Calculations on KSbSeS [P1̄] with HSE yield a theoretical band gap of 1.9 eV. With r²SCAN, we obtain for CoIn [P6/mmm] a theoretical band gap of 0.0 eV. Calculations on RbBiCo2Cl8 [R-3] with HSE yield a theoretical band gap of 4.1 eV. With HSE, we obtain for Sr₄PI₅ [C2/m] a theoretical band gap of 2.8 eV. With r²SCAN+U+rVV10, we obtain for KCr₂Cl₆ [P3̄1m] a theoretical band gap of 0.2 eV. Calculations on AgHgNpCl₆ [P312] with HSE yield a theoretical band gap of 1.5 eV. With HSE, we obtain for ScZrV2O6 [P1] a theoretical band gap of 1.7 eV. Calculations on AuSbSe₃ [C2/m] with HSE yield a theoretical band gap of 0.5 eV.